Simulation summary

* α-Al2O3 (space group R-3c), Si on Al's site next to Si on Al's site, charge +1, spin 1/2, about C1 symmetry, nucleus: Al with 6 O at 1.84 to 1.98 Å, 3.36 Å from the atom with the most spin: HSE06 (remark: this charge is never the stable one; the isotropic part lacks core polarization) isotropic ²⁷Al hyperfine coupling a 17.0 MHz, axial ²⁷Al hyperfine coupling b (A∥ = a + 2b) 1.14 MHz
* wurtzite aluminium nitride (space group P63mc, #186), (Si(Al)–Va(Al)) defect complex, charge -1, spin 1/2, about C1 symmetry, nucleus: Al with 4 N at 1.86 to 1.89 Å, 1.88 Å from the atom with the most spin: PBEsol on HSE06 geometries (remark: the isotropic part lacks core polarization) isotropic ²⁷Al hyperfine coupling a -18.5 MHz, axial ²⁷Al hyperfine coupling b (A∥ = a + 2b) 1.07 MHz